Computed values

Q: What does G0W0@ωB97X-D3(BJ)//ωB97X-D3(BJ) give for gaseous CoCl2(C2H4) (name: dichloro(ethylene)cobalt) (remark: not checked against measurements)?
A: The negative of the energy of occupied level 25 relative to vacuum, counted from the highest, degenerate levels grouped is 21.2 eV, the negative of the energy of occupied level 26 relative to vacuum, counted from the highest, degenerate levels grouped is 21.2 eV, the negative of the energy of occupied level 27 relative to vacuum, counted from the highest, degenerate levels grouped is 24.0 eV, the negative of the energy of occupied level 28 relative to vacuum, counted from the highest, degenerate levels grouped is 24.2 eV and the negative of the energy of occupied level 29 relative to vacuum, counted from the highest, degenerate levels grouped is 26.3 eV.

Task: estimate the G0W0@ωB97X-D3(BJ)//ωB97X-D3(BJ) result for gaseous Co(acac)3 (name: tris(acetylacetonato)cobalt) (remark: not checked against measurements).
Answer: negative of the energy of occupied level 25 relative to vacuum, counted from the highest, degenerate levels grouped 19.0 eV, negative of the energy of occupied level 26 relative to vacuum, counted from the highest, degenerate levels grouped 22.3 eV, negative of the energy of occupied level 27 relative to vacuum, counted from the highest, degenerate levels grouped 23.6 eV, negative of the energy of occupied level 28 relative to vacuum, counted from the highest, degenerate levels grouped 24.3 eV, negative of the energy of occupied level 29 relative to vacuum, counted from the highest, degenerate levels grouped 31.0 eV and negative of the energy of occupied level 30 relative to vacuum, counted from the highest, degenerate levels grouped 31.6 eV

Q: What does G0W0@ωB97X-D3(BJ)//ωB97X-D3(BJ) give for gaseous Cu(nacnac)(PF3) (name: (N,N'-dimethyl-2,4-pentanediiminato)(trifluorophosphine)copper) (remark: not checked against measurements)?
A: The negative of the energy of occupied level 25 relative to vacuum, counted from the highest, degenerate levels grouped is 18.1 eV, the negative of the energy of occupied level 26 relative to vacuum, counted from the highest, degenerate levels grouped is 18.7 eV, the negative of the energy of occupied level 27 relative to vacuum, counted from the highest, degenerate levels grouped is 19.5 eV, the negative of the energy of occupied level 28 relative to vacuum, counted from the highest, degenerate levels grouped is 21.0 eV, the negative of the energy of occupied level 29 relative to vacuum, counted from the highest, degenerate levels grouped is 21.9 eV and the negative of the energy of occupied level 30 relative to vacuum, counted from the highest, degenerate levels grouped is 22.4 eV.

Q: What does G0W0@ωB97X-D3(BJ)//ωB97X-D3(BJ) give for gaseous Ru(dmpd)2 (name: bis(2,4-dimethylpentadienyl)ruthenium) (remark: not checked against measurements)?
A: The negative of the energy of occupied level 25 relative to vacuum, counted from the highest, degenerate levels grouped is 24.5 eV and the negative of the energy of occupied level 26 relative to vacuum, counted from the highest, degenerate levels grouped is 25.9 eV.